Calculated properties

hybrid DFT (HSE06) gives a sheet of ordered Hf$_{0.5}$Zr$_{0.5}$STe an E$_{vac}$ − E$_{VBM}$ of 5.04 eV.

MACE-MPA-0 (machine-learned potential) gives a neutral Ge-on-Rh antisite (GeRh) (site 2 of 3) in Sr$_{2}$MgRh$_{4}$Ge$_{3}$ (No. 115) (vs. pure elements, 30 atoms/cell) a formation energy of 1.65 eV.

TM predicts that Ge substituting for C (site 3 of 8) in WSiC2 (R3m) (12.5% Ge) has a N(E) within ~0.4 eV of E$_{F}$ of 0.441 states/eV per atom.

DFT (r2SCAN) gives BaLaFeO$_{4}$ (No. 107) a N(E) within ~0.2 eV of E$_{F}$ of 0.167 states/eV per atom, a spin polarization near E$_{F}$ of -65.40 % and a largest atomic spin magnetic moment of 3.812 μ_B.